Simulation summary

| Crystal | Space group | System | Method | Work function [eV] | lab value |
|---|---|---|---|---|---|
| rutile VO2 | P42/mnm | (001) surface, 7.0 Å film | vdW-DF | 4.89 | VO2 (P21/c): work function 4.81 eV |
| alpha-boron(0001) surface | R-3m, #166 | 4.2 Å film | GGA-PBEsol | 5.18 | B (phase not stated): work function 4.5 eV (photoelectric) |